Formula; Symmetry; Case; Theory; Remark; Result
MgScSi2; P4/mmm; on the lattice of MgScGe2; MS-B86bl; doubtful; average electron speed at the Fermi level 6.439 10⁵ m/s
AlLa2Y; #119; -; r2SCAN; -; "average electron speed at the Fermi level 2.766 10⁵ m/s; orientationally averaged unscreened plasma frequency 3.365 eV; ħω_p,ab 3.423 eV; Drude plasma frequency for light polarized along c 3.247 eV; orientationally averaged ρλ figure of merit 14.05 10⁻¹⁶ Ω m²; basal-plane ρλ 13.90 10⁻¹⁶ Ω m²"
B2 FeSi; -; (110) plane strained biaxially by -2%; TM; -; "average electron speed at the Fermi level 1.580 10⁵ m/s; strain energy per atom 13.04 meV/atom; average in-plane normal stress (+ tensile, − compressive) -10.77 GPa"
Sc2CuGa; P4/mmm; -; HSE06; doubtful; average electron speed at the Fermi level 4.349 10⁵ m/s
HfNb2Au; #123; -; r2SCAN+SOC; doubtful; average electron speed at the Fermi level 3.057 10⁵ m/s
Hf2TiRh; #123; -; LDA; doubtful; average electron speed at the Fermi level 2.672 10⁵ m/s
BaCd2; #191; -; LDA; doubtful; average electron speed at the Fermi level 5.080 10⁵ m/s
PtAg3; Pm-3m; -; r2SCAN; -; average electron speed at the Fermi level 9.449 10⁵ m/s
ordered Al0.5Ga0.5; #187; -; PBEsol; doubtful; average electron speed at the Fermi level 14.82 10⁵ m/s
V2WRh; #123; -; vdW-DF-cx; doubtful; average electron speed at the Fermi level 2.448 10⁵ m/s
Sn2CuIn; #123; lattice fixed to that of Ag2CuIn; SCAN; doubtful; average electron speed at the Fermi level 11.78 10⁵ m/s
Y2PdAg; P4/mmm; -; PBEsol; -; average electron speed at the Fermi level 5.573 10⁵ m/s
TaAu; P4/nmm; -; PBEsol; doubtful; average electron speed at the Fermi level 5.158 10⁵ m/s
AgSnSb2; #65; -; r2SCAN; -; average electron speed at the Fermi level 8.662 10⁵ m/s
CaLa; #129; -; mBEEF; doubtful; average electron speed at the Fermi level 1.938 10⁵ m/s
AgNi2Ga; #123; -; HSEsol; doubtful; average electron speed at the Fermi level 5.555 10⁵ m/s
ordered Si0.75Sn0.25; #221; -; HSE06; -; average electron speed at the Fermi level 9.754 10⁵ m/s
LaInGaSn; #47; -; HISS+SOC; doubtful; average electron speed at the Fermi level 6.565 10⁵ m/s
NbAu; #51; lattice fixed to that of NbPt; PBEsol; doubtful; average electron speed at the Fermi level 4.330 10⁵ m/s
AuPb; #11; -; WC; doubtful; average electron speed at the Fermi level 9.545 10⁵ m/s
L12-ordered AgCu3; -; lattice fixed to that of PdCu3; mBEEF; doubtful; average electron speed at the Fermi level 9.298 10⁵ m/s
V2MoRu; #225; -; SG4; doubtful; average electron speed at the Fermi level 3.173 10⁵ m/s
Ba2ZnAu; #156; -; SG4; doubtful; average electron speed at the Fermi level 2.406 10⁵ m/s
Ni2AgZn; Fm-3m; at 16 GPa; optB88-vdW; doubtful; average electron speed at the Fermi level 5.921 10⁵ m/s